Simulation summary

We ran PBE+D3(BJ) on P_{Te} (6-fold site) in pilsenite (Bi4Te3) (8.33% P) (remark: doubtful) and found that its length of lattice vector c is 41.43 Å.

When CuSnO2 in P4mm, No. 99 is calculated with PBE+D3(BJ) (remark: doubtful), the length of lattice vector c is 4.085 Å.

When As_{Si} (site 2 of 3) in Ir4GeSi3 in Pmc2_1, No. 26 (16.7% As) is calculated with DFT-PBEsol, the length of lattice vector c is 5.501 Å, the average distance from the dopant site to its 8 nearest neighbors is 2.591 Å and the per-atom volume change ΔV/V_0 is 1.999 %.

When LiC6 in P6/mmm, No. 191 (under -3% of biaxial strain in the (0001) plane) is calculated with DFT-PBEsol (remark: doubtful: the k-mesh, or the interpolation on it, may be too coarse), the length of lattice vector c is 3.726 Å. When unstrained LiC6 (first-stage graphite intercalate, P6/mmm) is measured, c = 3.706 Å.

When Pd substituting for Pt in RuPt in P4/mmm (under -1.6% of biaxial strain in the (001) plane, 12.5% Pd) is calculated with DFT-PBEsol (remark: doubtful: the k-mesh, or the interpolation on it, may be too coarse), the length of lattice vector c is 3.928 Å, the average distance from the dopant site to its 12 nearest neighbors is 2.700 Å and the per-atom volume change ΔV/V_0 is -0.195 %.

When Bi substituting for Te in CdZnTe2 in P-4m2 (25% Bi) is calculated with DFT-PBEsol, the length of lattice vector c is 6.568 Å, the average distance from the dopant site to its 4 nearest neighbors is 2.755 Å and the per-atom volume change ΔV/V_0 is 0.964 %.

We ran r2SCAN+D3(BJ) on AlSe in C2/m (remark: doubtful) and found that its length of lattice vector c is 5.731 Å.

When Cl_{O} in anatase-type ZrO2 in I4_1/amd, No. 141 (1 in 20) is calculated with DFT-PBEsol, the length of lattice vector c is 10.51 Å, the average distance from the dopant site to its 3 nearest neighbors is 2.521 Å and the per-atom volume change ΔV/V_0 is 2.513 %.

When Bi_{Se} (site 6 of 7) in Pt5S3Se7 in P3m1, No. 156 (1 in 21) is calculated with rev-vdW-DF2 (remark: doubtful), the length of lattice vector c is 24.86 Å.

When Pb_{Sb} in Y2Pt2BiSb in R3m, No. 160 (1 in 4) is calculated with DFT-PBE (remark: doubtful), the length of lattice vector c is 23.21 Å.

When Se_{Te} (3-fold site) in α-Sb2Te3 (1 in 21) is calculated with r2SCAN+D3(BJ) (remark: doubtful: the k-mesh, or the interpolation on it, may be too coarse), the length of lattice vector c is 31.17 Å.

We ran DFT-PBE on Zr2AlAsTe2 in P-4m2, No. 115 (remark: doubtful) and found that its length of lattice vector c is 9.466 Å.

We ran DFT-PBEsol on NiSc in P4/mmm (under +3% of biaxial strain in the (001) plane) (remark: doubtful: the k-mesh, or the interpolation on it, may be too coarse) and found that its length of lattice vector c is 3.029 Å.

We ran DFT-PBEsol on Pb substituting for Sb in ZnSb2O4 in P42/mbc (1 in 8) and found that its length of lattice vector c is 6.129 Å, its average distance from the dopant site to its 3 nearest neighbors is 2.251 Å and its per-atom volume change ΔV/V_0 is -0.024 %.

We ran DFT-PBEsol on Sn_{Ga} (site 2 of 2) in Ga3AlAs4 in P-4m2, No. 115 (under +1% of biaxial strain in the (001) plane, 8.33% Sn) (remark: doubtful) and found that its length of lattice vector c is 11.32 Å.

We ran DFT-PBEsol on N_{O} (next to 2 Fe) in Sr2FeO3Cl in P4/nmm, No. 129 (16.7% N) and found that its length of lattice vector c is 14.44 Å, its average distance from the dopant site to its 2 nearest neighbors is 1.918 Å and its per-atom volume change ΔV/V_0 is -0.534 %.